According to DFT (PBEsol), Ni₂AgCu₃ (Pm) (+1.2% biaxial strain in the (001) plane) has a cell volume per atom of 12.1 Å^3/atom.
According to EAM (force field), W₃Ag (P2/m) (+1% biaxial strain in the (001) plane, other dimensions held) has a strain energy per atom of 5.964 meV atom⁻¹ and a half-trace of the in-plane stress tensor (compression negative) of 5.641 GPa.
According to Stillinger-Weber (force field), HgZnS2 (P3m1) (+0.8% uniaxial strain along [0001]) (remark: without LO-TO splitting) has a highest phonon wavenumber at q = 0 (without LO–TO splitting) of 446 1/cm.
According to PET-OMat-S (machine-learned potential), Sc₆InN₇ (R3̄m) (+2.25% uniaxial strain along [11-20]) has a strain energy per atom of 6.088 meV atom⁻¹ and a σ_uniaxial (tensile > 0) of 7.253 GPa.
According to DFT (PBE), GaNbO4 (P-4m2) (remark: doubtful) has an orientationally averaged effective hole mass (harmonic average) of 1.094 m_e.
According to SevenNet-0 (machine-learned potential), In₃AlO₆ (R3̄) (R3 order with 12% unlike pairs) has a B_0 of 164 GPa.
According to DFT (PBE), Mn₃O₂F₄ (Pmn2₁) has a magnetic moment per atom of 1.44 μ_B/atom.
At the DFT (PBE) level, LaBi₂FeO₆ (R3) shows a calculated band gap of 1.17 eV.
At the GW (G0W0 from PBE) level, 4H-SiC (P63mc) (+1% uniaxial strain along [0001]) shows a calculated smallest direct gap of 4.282 eV. Measurements on unstrained SiC (cubic, F-43m) find a smallest direct gap of 6.0 eV (300 K).
At the DFT (PBEsol) level, Mg₃Sb₂P₄ (P4̄3m) (+3.6% biaxial strain in the (001) plane) shows a ρ_calc of 3.126 g/cm³, an average nearest-neighbor distance of 2.659 Å, a shortest bond length from Sb to its first coordination sphere of 2.649 Å, a largest Sb–ligand distance in the first coordination shell of 2.695 Å and an out-of-plane strain normal to (001) of -4.336 %.
According to r2SCAN meta-GGA, eta-Hf₃N₂ (R3̄m) has a cell volume per atom of 13.9 Å^3/atom.
According to MACE-MPA-0 (machine-learned potential), Zr10AlPb6Sn (P-31m) (+1.5% uniaxial strain along [11-20]) has a strain energy per atom of 2.528 meV atom⁻¹ and a σ_uniaxial (tensile > 0) of 2.317 GPa.
According to DFT (PBE), CuCo₇ (P4/mmm) (-0.5% biaxial strain in the (001) plane) has a magnetic moment per atom of 1.41 μ_B/atom.
According to DFT (PBE), HfTi₃O₈ (C2/m) (-0.8% uniaxial strain along [001]) has a largest Ti–ligand distance in the first coordination shell of 2.039 Å and an average strain perpendicular to the loading direction of 0.289 %.
According to vdW-DF-cx, hexagonal MoP (-1% biaxial strain in the (10-10) plane) has a lowest optical phonon frequency at Γ (imaginary shown as negative) of 418.3 1/cm.
According to r2SCAN meta-GGA, Rb4Fe3O6 (C2/m) has a magnetic moment per atom of 0.00 μ_B/atom.
At the DFT (PBE) level, PbCdS₂ (R3m) shows an electron effective mass of 0.74 m_e.
At the DFT (PBE) level, TaSi7C8 (R3m) shows a cell volume per atom of 11.0 Å^3/atom.
At the PBE+D4 level, In₂NP (Pmc2₁) shows a cell volume per atom of 20.4 Å^3/atom.
According to DFT (PBEsol), CuCo₂InO₄ (C2/m) (+1% biaxial strain in the (001) plane) has a calculated band gap of 0.00 eV.
According to DFT (PBE), Al4P3As (Amm2) has a formation energy of -0.59 eV atom⁻¹.
According to PET-OMAD-S (machine-learned potential), CdZnS2 (R3m) has a cell volume per atom of 21.9 Å^3/atom.
According to rev-vdW-DF2, B3N2As (C2/m) has a cell volume per atom of 9.9 Å^3/atom.
At the r2SCAN meta-GGA level, Ag₃NiB₂O₆ (P2₁/c) shows a maximum local spin moment of 1.740 μ_B.